Computed values

We ran r2SCAN on HSE06 geometries on the V_Si-O_i associate in c-silicon (charge +1, spin 1/2, about C2v symmetry, nucleus: Si with 4 Si at 2.35 to 2.38 Å, 3.63 Å from the atom with the most spin, mean of 2 alike) (remark: the isotropic part lacks core polarization) and found that its ²⁹Si isotropic hyperfine coupling constant is -21.4 MHz and its anisotropic ²⁹Si hyperfine constant b (A∥ = a + 2b) is -2.15 MHz.